Calculated properties

Within DFT (r2SCAN), Ca₃Zn₄Sn₄ (space group Immm, #71) is found to have an absorption of a small sphere in water (400 to 700 nm) of 10 μm²/μm³ and an absorption of a small sphere in water (700 to 1350 nm) of 3.4 μm²/μm³.

Cs₃BeF₅ (space group I4/mcm, #140) was studied in r²SCAN shifted to the HSE06 gap, where its refractive index at long wavelengths equals 1.50, its electronic permittivity equals 2.26, its refractive index at 589 nm equals 1.51, its birefringence at long wavelengths equals 0.000, its birefringence at 589 nm equals 0.000 and its Abbe number equals 87.

Cs₂CaU₂O₇ (space group I4/mmm, #139) was studied in hybrid DFT (HSE06), where its theoretical band gap equals 3.75 eV.

Within DFT (r2SCAN), BaSr2Ti2O7 (space group I4/mmm) is found to have a distance to the next valence band of 0.00 eV.

Within DFT (r2SCAN), CsRb2MnH6 (space group Fm-3m) is found to have a site moments (Mn) of 1.76 μB.

KNaCoCl₄ (space group P2₁/m, #11) was studied in r²SCAN+U+rVV10, where its mean Bader charge (K) equals 0.87 e, its mean Bader charge (Na) equals 0.89 e, its mean Bader charge (Co) equals 1.20 e and its mean Bader charge (Cl) equals -0.74 e.

Within DFT (r2SCAN), InPaGe2O8 (space group I-4m2) is found to have a hole mass (in the ab plane) of 2.2 m_e and a hole mass (along c) of 3.7 m_e.

Mg₁₂RhCu₆ (space group Im3̄, #204) was studied in DFT (r2SCAN), where its permittivity at 633 nm (ε1) equals -22 and its permittivity at 633 nm (ε2) equals 16.

Within DFT (r2SCAN), BaPdIn3 (space group I4mm) is found to have a nearest neighbours (Pd–In) of 2.70 Å and a nearest neighbours (Ba–In) of 3.60 Å.

Mg₂IrB₆ (space group Pbam, #55) was studied in DFT (r2SCAN), where its states at Fermi level with spin-orbit coupling equals 0.04 per eV per atom and its cohesive energy with spin-orbit coupling equals 5.53 eV/atom.

Within DFT (r2SCAN), Y₂NiRhB₂N₂ (space group P4̄m2, #115) is found to have an elastic constant (C11) of 288 GPa, an elastic constant (C12) of 151 GPa, an elastic constant (C13) of 136 GPa, an elastic constant (C33) of 383 GPa, an elastic constant (C44) of 107 GPa and an elastic constant (C66) of 148 GPa.

Within r²SCAN+rVV10, Ca₆YSe₈ (space group Fm3̄m, #225) is found to have an interband ε2 (0.5 eV) of 18, an interband ε2 (0.75 eV) of 3.5, an interband ε2 (1 eV) of 2.5, an interband ε2 (1.25 eV) of 1.4, an interband ε2 (1.5 eV) of 0.14 and an interband ε2 (2 eV) of 0.02.

Co₂GeS₄ (space group Fd3̄m, #227) was studied in DFT (r2SCAN), where its shear modulus equals 29.8 GPa, its Young's modulus equals 81.3 GPa, its Poisson ratio equals 0.36, its density equals 4.61 g/cm³, its hydrostatic bulk modulus equals 100 GPa and its universal anisotropy index equals 2.1.

Within DFT (r2SCAN), MgPt₂ (space group C2/m, #12) is found to have a field gradient Vzz (Mg) of 0.52 ×10²¹ V/m², a field gradient's asymmetry (Mg) of 0.92, a quadrupole coupling size (Mg) of 2.48 MHz and a highest NQR line (Mg) of 0.665 MHz.

Within DFT (r2SCAN), CaCo₂GeSi (space group I4mm, #107) is found to have an elastic constant (C11) of 235 GPa, an elastic constant (C12) of 72.3 GPa, an elastic constant (C13) of 64.2 GPa, an elastic constant (C33) of 159 GPa, an elastic constant (C44) of 84.5 GPa and an elastic constant (C66) of 100 GPa.

La₃Ni (space group Pnma, #62) was studied in DFT (r2SCAN), where its nearest neighbours (La–Ni) equals 2.77 Å.

Ti₁₃Ge₃ (space group Pmm2, #25) was studied in DFT (r2SCAN), where its volume equals 16.4 Å³/atom.

Within DFT (r2SCAN), Na₂MnRh₂S₆ (space group C2/m, #12) is found to have a formation energy of -0.91 eV/atom.

Within DFT (r2SCAN), Sr2CaBiO6 (space group C2/m) is found to have a magnetisation of 0.076 T and a spin polarisation at Fermi level of -99 %.

K₂AgMnCl₅ (space group Cmc2₁, #36) was studied in r²SCAN+U+rVV10, where its field gradient Vzz (Ag) equals 4.94 ×10²¹ V/m², its field gradient's asymmetry (Ag) equals 0.59, its field gradient Vzz (Mn) equals -2.19 ×10²¹ V/m², its field gradient's asymmetry (Mn) equals 0.11, its quadrupole coupling size (Mn) equals 17.4 MHz and its highest NQR line (Mn) equals 5.22 MHz.

Within DFT (r2SCAN), CrNi₂Pt₈ (space group C2/m, #12) is found to have a states at Fermi level with spin-orbit coupling of 0.93 per eV per atom and a cohesive energy with spin-orbit coupling of 5.04 eV/atom.

Within DFT (r2SCAN), RaZrN₂ (space group P4/nmm, #129) is found to have a formation energy of -1.43 eV/atom.

VSbS2 (space group C2/c) was studied in DFT (r2SCAN), where its bulk modulus equals 70 GPa.

Ac₂Ir₅B₄ (space group Fmmm, #69) was studied in DFT (r2SCAN), where its states at the Fermi level equals 0.22 per eV per atom.